## gas-phase DEA reaction CH3CHFCH3 + e⁻ → CH3CFCH3⁻ + H, parent molecule: 2-fluoropropane
B2GP-PLYP-D3(BJ)//ωB97X-D3(BJ) results
remark: not checked against measurements
reaction threshold energy from thermochemistry at 0 K: 3.98 eV

## neutral loss of O2CH on electron ionization of gaseous Al(O2CH)2 (products: Al(O2CH)⁺ + O2CH + 2 e⁻)
PBE0-D3(BJ)//ωB97X-D3(BJ) results
remark: not checked against measurements
reaction threshold energy from thermochemistry at 0 K: 12.02 eV